When VTa2NbO8 (Cmmm) ((010) biaxial strain, ε = -3%) is calculated with GGA-PBEsol, the longest distance from Ta to its first shell of neighbours is 2.061 Å and the strain normal to the (010) plane is 1.408 %.
When TaNb5P6 (Imm2) (-1.2% biaxial strain in the (010) plane) is calculated with GGA-PBE, the longest distance from Ta to its first shell of neighbours is 2.540 Å and the strain normal to the (010) plane is 1.023 %.
We ran LDA on TaTi3Si4 (Pmmm) and found that its longest distance from Ta to its first shell of neighbours is 2.855 Å.
When M'-type yttrium tantalate ((100) biaxial strain, ε = +1%) is calculated with GGA-PBEsol, the longest distance from Ta to its first shell of neighbours is 2.197 Å and the strain normal to the (100) plane is -0.681 %.
We ran r²SCAN on HfTaNbZrO8 (Cmm2) (uniaxially strained by +3% along [100]) and found that its longest distance from Ta to its first shell of neighbours is 2.026 Å and its mean transverse strain is -0.441 %.
We ran PBE+D3(BJ) on PdTa2S2Se4 (C2/m) ((010) biaxial strain, ε = -1%) and found that its longest distance from Ta to its first shell of neighbours is 2.719 Å and its strain normal to the (010) plane is 0.260 %.
We ran r2SCAN+D3(BJ) on HfTaSi2O8 (C2/m) (-1.5% biaxial strain in the (100) plane) and found that its longest distance from Ta to its first shell of neighbours is 2.038 Å and its strain normal to the (100) plane is 1.696 %.
When TiNb2TaO8 (Pm) (-0.8% biaxial strain in the (010) plane) is calculated with r²SCAN, the longest distance from Ta to its first shell of neighbours is 2.021 Å and the strain normal to the (010) plane is 0.737 %.
We ran GGA-PBE on TaNbAsP (Pc) (-1.6% biaxial strain in the (010) plane) and found that its longest distance from Ta to its first shell of neighbours is 2.618 Å and its strain normal to the (010) plane is 0.674 %.
We ran GGA-PBE on Ta2O5 (Pmmn) (-0.75% biaxial strain in the (100) plane) and found that its longest distance from Ta to its first shell of neighbours is 2.207 Å and its strain normal to the (100) plane is 0.598 %.
When ZrTaNb2N4 (Pmm2) ((001) biaxial strain, ε = -3%) is calculated with r²SCAN, the longest distance from Ta to its first shell of neighbours is 2.207 Å and the strain normal to the (001) plane is 1.984 %.
When TaTiO4 (Cmmm) ((100) biaxial strain, ε = -0.75%) is calculated with GGA-PBE, the longest distance from Ta to its first shell of neighbours is 2.025 Å and the strain normal to the (100) plane is 0.280 %.
We ran r²SCAN on TaNbO4 (Pmmm) (uniaxially strained by -2.4% along [010]) and found that its longest distance from Ta to its first shell of neighbours is 2.058 Å and its mean transverse strain is 0.682 %.
We ran r²SCAN on TaNbRu2Co2 (Imm2) (uniaxially strained by -0.5% along [010]) and found that its longest distance from Ta to its first shell of neighbours is 3.006 Å and its mean transverse strain is 0.174 %.
We ran r²SCAN on Ta2WMo3 (Amm2) and found that its longest distance from Ta to its first shell of neighbours is 2.794 Å.
We ran GGA-PBE on Ta3NbO10 (Pmm2) ((001) biaxial strain, ε = +1%) and found that its longest distance from Ta to its first shell of neighbours is 2.459 Å and its strain normal to the (001) plane is -0.596 %.
When TaNbW2Mo2 (Amm2) (uniaxially strained by -2% along [010]) is calculated with GGA-PBEsol, the longest distance from Ta to its first shell of neighbours is 2.806 Å and the mean transverse strain is 0.660 %.
We ran PBE+D3(BJ) on Ta2WMoS8 (Pmm2) (uniaxially strained by +2.4% along [100]) and found that its longest distance from Ta to its first shell of neighbours is 2.458 Å and its mean transverse strain is -0.411 %.
When TaNbN2 (C2) (+1% biaxial strain in the (010) plane) is calculated with GGA-PBE, the longest distance from Ta to its first shell of neighbours is 2.188 Å and the strain normal to the (010) plane is -0.688 %.
We ran GGA-PBE on Hf2ZrTaO8 (Pmm2) ((001) biaxial strain, ε = -1%) and found that its longest distance from Ta to its first shell of neighbours is 2.039 Å and its strain normal to the (001) plane is 0.501 %.
When TaNbO5 (Cmcm) (at 2 GPa) is calculated with GGA-PBE, the longest distance from Ta to its first shell of neighbours is 1.949 Å and the change in volume is -1.898 %.
When AlTaO4 (Pbcn) (-2% uniaxial strain along [010]) is calculated with GGA-PBEsol, the longest distance from Ta to its first shell of neighbours is 2.062 Å and the mean transverse strain is 0.592 %.
We ran GGA-PBE on TaNbNi6 (Pmm2) (-1.5% biaxial strain in the (100) plane) and found that its longest distance from Ta to its first shell of neighbours is 2.630 Å and its strain normal to the (100) plane is 1.175 %.
When TaMo3Se8 (Imm2) ((010) biaxial strain, ε = -1%) is calculated with PBE+D3(BJ), the longest distance from Ta to its first shell of neighbours is 2.560 Å and the strain normal to the (010) plane is 0.419 %.
We ran GGA-PBE on TaMoPt4Si6 (Pm) (uniaxially strained by -0.8% along [001]) and found that its longest distance from Ta to its first shell of neighbours is 2.975 Å and its mean transverse strain is 0.227 %.
We ran GGA-PBE on TaNbS5 (Imma) (at 1.5 GPa) and found that its longest distance from Ta to its first shell of neighbours is 2.639 Å and its change in volume is -1.951 %.
When Ta2Nb3As5 (C2/m) (at 6 GPa) is calculated with r²SCAN, the longest distance from Ta to its first shell of neighbours is 2.965 Å and the change in volume is -4.515 %.
When TiTaWMo (Cmm2) (+0.8% biaxial strain in the (010) plane) is calculated with LDA, the longest distance from Ta to its first shell of neighbours is 2.774 Å and the strain normal to the (010) plane is -0.855 %.
We ran GGA-PBE on TaW6 (Fmmm) ((010) biaxial strain, ε = -1%) and found that its longest distance from Ta to its first shell of neighbours is 2.786 Å and its strain normal to the (010) plane is 0.864 %.
We ran GGA-PBEsol on TaNbMo3 (Cm) (uniaxially strained by +2% along [010]) and found that its longest distance from Ta to its first shell of neighbours is 3.240 Å and its mean transverse strain is -0.537 %.
We ran GGA-PBEsol on Ti2V4TaNbSi8 (Amm2) (uniaxially strained by -1.6% along [100]) and found that its longest distance from Ta to its first shell of neighbours is 3.106 Å and its mean transverse strain is 0.736 %.
We ran r²SCAN on TiTa2NbN4 (P2/m) (at 1.5 GPa) and found that its longest distance from Ta to its first shell of neighbours is 2.213 Å and its change in volume is -0.457 %.